DFT results

Q: What does harmonic transition-state theory on RPBE//rev-vdW-DF2 give for the reaction HCOOH* → HCO* + OH* on Ir(211) precovered with 1.6 acac per nm² (1.82 nm² cell, acac: acetylacetonate) (remark: the layer has a lower arrangement that the search missed; counts from the reactant's rearranged layer; the top may be too high, as its layer is in a higher form than the reactant's; the search may have missed a lower arrangement of the layer)?
A: The log10 of the backward rate constant in s⁻¹ (300 °C, per site at unit coverages) is -2.4.